Crystal  System  Method  Remark  Result
surface-fluorinated α-Al2O3(0001) bearing 15.3 bridge-bonded F per nm²  surface Al atom (bonded to 3 O and 2 F; 1.2 Å below the adsorbate-free surface's top heavy atom) beside reacted SiH2 (turned into FH2Si (with F from the slab, on Al)), coverage 0.73 per nm²  PBEsol ΔSCF on r2SCAN+rVV10 geometries  its lab check passed, but had no case like this; other products may be lower  core-level Al 2p3/2 binding-energy shift (relative to the substrate's own line) 0.30 eV
hydroxylated α-cristobalite SiO2(101) (single silanols, 4.9 OH/nm²)  Al atom (in C4H10Al; bonded to 2 C, and to 2 O of the surface) of the adsorbed product of the step O-H* + AlEt3 → O-AlEt2* + C2H6, coverage 0.61 per nm²  HSE06 ΔSCF on r2SCAN+rVV10 geometries  not checked against measurements; the product may have lower forms  core-level Al 2p3/2 binding-energy shift (relative to Al bonded to 3 C in gaseous AlEt3) -0.26 eV